{"compound": "Mg6CrWN8 (magnesium chromium tungsten nitride)", "space_group": "Cm, No. 8", "method": "PET-OMat-S+D3(BJ) (machine-learned potential)", "shear modulus (Hill average) [GPa]": 58.37, "Young's modulus (Hill average) [GPa]": 150.8, "highest zone-centre vibration of the computed cell [cm⁻¹]": 920.5, "energy of mixing from Mg3CrN4 and Mg3WN4 in the C2/m structure [meV/atom]": 11.24, "Poisson's ratio (Hill average)": 0.291, "longitudinal speed of sound in a polycrystal [km/s]": 6.784}
{"compound": "MgMnZn6 intermetallic", "space_group": "Amm2, No. 38", "system": "(010) surface, 4.1 Å slab", "method": "HSE06", "magnetic moment [μB/atom]": 0.6}
{"compound": "Pb3SnO (lead tin oxide)", "space_group": "Pm-3m, No. 221", "method": "optPBE-vdW", "formation energy [eV/atom]": -0.4}
{"compound": "MgTi2C (magnesium titanium carbide)", "space_group": "R-3m, No. 166", "system": "(11-20) surface, 4.6 Å slab", "method": "HSE06", "remark": "doubtful: it includes the strain energy of another functional's geometry", "surface energy [J/m2]": 2.3}
{"compound": "Pt2Bi3Te (platinum bismuth telluride)", "space_group": "P-3, No. 147", "system": "Pd replacing Pt (next to 6 Bi), substituted fraction x = 1/12", "method": "vdW-DF3-opt1", "remark": "doubtful: it includes the strain energy of another functional's geometry", "substitution energy [eV]": 0.2}
{"compound": "α-PbO2", "space_group": "Pbcn", "system": "Lu substituting for Pb, 1 in 16", "method": "SOGGA", "net spin moment of the cell [μB]": 1.025, "largest spin moment on one atom [μB]": 0.215}
{"compound": "GeSeTe", "space_group": "Pmm2, No. 25", "system": "two-dimensional crystal, number of layers: 3", "method": "HSE06+D3(BJ)", "remark": "doubtful", "work function [eV]": 4.6}
{"compound": "Rb2AsOF5", "space_group": "I4mm, No. 107", "system": "neutral O vacancy, pure-element reservoirs, 36-atom supercell", "method": "PBEsol", "formation energy [eV]": 1.6}